First-principles data

thermally driven ALD of rhodium on Rh(111) in [RhCp(η4-butadiene)]–HI–H2 ABC cycles, doses: 10 Pa for 2 s then 100 Pa for 10 s then 100 Pa for 10 s, with 5 s purges by a mean-field microkinetic model on r²SCAN+rVV10//rev-vdW-DF2 (worse than guessing on published processes) (remark: this model missed its lab check; the precursor already loosens a ligand as it lands; the model has no sink for the precursor's carbon, so any that stays limits growth; the slab's lower magnetic state isn't used; no growth of Rh; that may be false, as this functional puts deposition too far uphill; a gap in growth may be false, as a full layer can jam in the model) → net Rh deposition per ALD cycle at 100 °C 0.00 atoms/nm²